ωB97M-V//ωB97X-D3(BJ) run on gas-phase dissociative electron attachment e⁻ + GeF4(OMe2) → GeF3(OMe2)⁻ (as loosely held pieces) + F (remark: not checked against measurements) finished: thermochemical threshold energy at 0 K = 1.55 eV
PBE0-D3(BJ)//ωB97X-D3(BJ) run on gas-phase dissociative ionization e⁻ + Co(MeCp)(CO)2 → Co(CO)2 + MeCp⁺ + 2 e⁻ (remark: not checked against measurements; a ground state's spin is unsure) finished: thermochemical threshold energy at 0 K = 11.24 eV
B2GP-PLYP-D3(BJ)//ωB97X-D3(BJ) run on electron-induced dipolar dissociation of gaseous SbH2(NCO) into H⁻ and SbH(NCO)⁺ (remark: not checked against measurements) finished: thermochemical threshold energy at 0 K = 10.33 eV
r2SCAN-D4//ωB97X-D3(BJ) run on electron-induced dipolar dissociation of gaseous TiH2F into H⁻ and TiHF⁺ (remark: not checked against measurements) finished: thermochemical threshold energy at 0 K = 9.61 eV
ωB97M-V//ωB97X-D3(BJ) run on Br-loss channel forming SeBr3⁻ in DEA to gaseous SeBr4 (remark: not checked against measurements) finished: thermochemical threshold energy at 0 K = -2.85 eV
B2GP-PLYP-D3(BJ)//ωB97X-D3(BJ) run on dissociative electron attachment to gas-phase SnH3(SH) forming SH⁻ and SnH3 (remark: not checked against measurements) finished: thermochemical threshold energy at 0 K = 0.91 eV
B2GP-PLYP-D3(BJ)//ωB97X-D3(BJ) run on fragmentation of an isolated Os(OH)2 molecule into Os(OH)⁻ and OH upon electron attachment (remark: not checked against measurements; a ground state's spin is unsure) finished: thermochemical threshold energy at 0 K = 3.25 eV
B2GP-PLYP-D3(BJ)//ωB97X-D3(BJ) run on gas-phase dissociative ionization e⁻ + MoCl2(PMe3) → MoCl(PMe3) + Cl⁺ + 2 e⁻ (remark: not checked against measurements) finished: thermochemical threshold energy at 0 K = 16.98 eV